First-principles data

crystal, system, method, remark, minimum Cu–Cu bond length [angstrom], longest Cu-Cu bond distance [angstrom], length of the Cu-Mo bond to the adsorbed species [angstrom]
clean Cu(111), "surface Cu atom (bonded to 9 Cu, and to Mo of the adsorbate; level with the adsorbate-free surface's top heavy atom) beside the adsorbed product of the step MoCl4* → MoCl3* + Cl* (earlier: MoCl5 dissociates at its bond to Cl), θ = 1.14 nm⁻²", r2SCAN+rVV10, the product may have lower forms, 2.47, 2.53, 2.97